Calculated properties

| compound | space group | method | result |
|---|---|---|---|
| Ca7Al10 | R-3m | DFT (r2SCAN) | elastic constant (C11) 102 GPa; elastic constant (C12) 20.4 GPa; elastic constant (C13) 22.5 GPa; elastic constant (C33) 78.0 GPa; elastic constant (C44) 21.9 GPa; elastic constant (C14) -0.4 GPa |
| Nd4Cu2O7 | #12 | DFT (r2SCAN) | elastic constant (C44) 72.6 GPa; elastic constant (C55) 45.2 GPa; elastic constant (C66) 37.9 GPa; elastic constant (C15) 9.2 GPa; elastic constant (C25) -18.5 GPa; elastic constant (C35) -30.0 GPa |
| BiP3O9 | P21/c | DFT (r2SCAN) | elastic constant (C46) -3.8 GPa |
| cooperite (PtS) | - | DFT (r2SCAN) | elastic constant (C11) 215 GPa; elastic constant (C12) 57.8 GPa; elastic constant (C13) 127 GPa; elastic constant (C33) 323 GPa; elastic constant (C44) 29.2 GPa; elastic constant (C66) 12.4 GPa |